Simulation summary

The band of the rock of CH3 bonded to C (mixed with the skeletal bend at N bonded to two C and Hf; Hf-N stretch of N bonded to two C and Hf; the 6th highest in wavenumber of 7 such; one mode per cell) at the reacting site after the step O-H* + Hf(NEt2)4 → O-Hf(NEt2)3* + HNEt2 on (101) surface of α-cristobalite SiO2 with 4.9 Q³ silanols/nm² (A_cell = 1.6 nm²) was studied in r2SCAN+rVV10 (remark: not checked against measurements; the product may have lower forms), where its absolute IR intensity A per cell (E-field perpendicular to the surface) equals 1.3 km/mol.